First-principles data

GaPSeS3 (space group P1), self-trapped electron by r2SCAN => self-trapping energy E_ST 0.23 eV, trap level below the conduction band edge 1.35 eV, lattice deformation energy 1.12 eV
InScS₂ (space group R3̄m), (0001) face, top layer a half-occupied layer of In, then S by r2SCAN => surface relaxation Δz of the outer In atoms (relative to the slab center, outward positive) -0.42 Å
GaNa₃K₆Sb₄ (space group P6₃/mmc), V_K center by r2SCAN+rVV10 with HSE06 band edges (remark: further charges may be stable) => (0/-1) acceptor level above the valence band 0.56 eV, (0/-1) acceptor level below the conduction band 0.82 eV
Al₂AsP (space group P4̄m2), V_Al center by r2SCAN with HSE06 band edges (remark: further charges may be stable) => ZPL of the conduction-band-to-defect transition (initial charge state 0) 1.02 eV, lattice relaxation energy for electron capture by the 0 charge state 0.25 eV, mean phonon energy of the q → q − 1 electron-capture transition with q = 0 27 meV, lower bound on the Huang–Rhys factor S for electron capture in charge state 0 9.2, classical energy barrier to non-radiative electron capture by the defect in charge state 0 0.58 eV, free-to-bound emission peak (radiative electron capture, initial q = 0) 0.76 eV
TiSe₃ (titanium triselenide) (space group P2₁/m), (101̄) face, top layer Se, then 2 Se by r2SCAN+rVV10 => surface energy γ 0.27 J m-2
GaBiTeO₆ (space group P312), (101̄0) face, top layer BiO₂, then Te, from the bulk band edges by HSE06 => ionization potential 6.33 eV
AlAuSe₂ (space group Ibam), Ni_Al center by r2SCAN+rVV10 with HSE06 band edges => zero-phonon transition energy for hole capture by the q = -2 defect 1.82 eV, E_rel (h⁺ capture at q = -2) 0.26 eV, average phonon energy ⟨ħω⟩ for hole trapping at a defect of charge -2 20 meV, ΔE_b (classical, nonradiative hole capture, q = -2) 2.33 eV, emission maximum assuming radiative hole capture by a center of charge -2 1.56 eV, photoluminescence linewidth at 300 K for recombination of a valence-band hole with the defect in charge state -2 0.28 eV
Bi₂CaO₄ (space group C2/m), Sn_Bi center by DD-RSH-CAM => (+1/-1) transition level above the valence band 2.70 eV, (+1/-1) transition level below the conduction band 1.09 eV